formula & space group & system & method & result \\
\hline
monoclinic HfO2 & P21/c & Co on Hf's site, charge -2, 3 unpaired electrons & HSE & minimum cobalt–oxygen separation r_min 2.05 Å; radial force constant of the shortest Co–O pair 2.7 eV/Å²; d(Co–O) for the 2nd closest O atom 2.08 Å; k_stretch(Co–O) for the 2nd closest O atom to Co 2.3 eV/Å²; 3rd shortest Co–O interatomic distance 2.15 Å; Co–O bond-stretching force constant k (3rd closest O atom) 1.0 eV/Å² \\
ZnInGaO4 & R3m & Co on Zn's site, ordered model, charge +1, 4 unpaired electrons & r²SCAN & minimum cobalt–oxygen separation r_min 1.86 Å; radial force constant of the shortest Co–O pair 9.2 eV/Å²; cobalt–oxygen separation for the 2nd to 3rd closest neighbouring oxygen atoms 1.91 Å; bond-stretching force constant between cobalt and each of its 2nd to 3rd closest oxygen atoms 6.7 eV/Å²; Co–O distance (4th nearest O atom) 1.94 Å; Co–O stretching force constant for the 4th nearest O atom 5.4 eV/Å² \\